{"compound": "Al5In2P2As5", "space_group": "R3m", "system": "Si_As defect (site 1 of 5), sublattice concentration 1/20", "method": "r²SCAN", "energy of substitution [eV]": 2.3}
{"compound": "In3Ir2TiZr2", "space_group": "Amm2", "system": "Nb_Zr defect, sublattice concentration 1/6", "method": "optB88-vdW", "remark": "doubtful: it includes the strain energy of another functional's geometry", "energy of substitution [eV]": 1.2}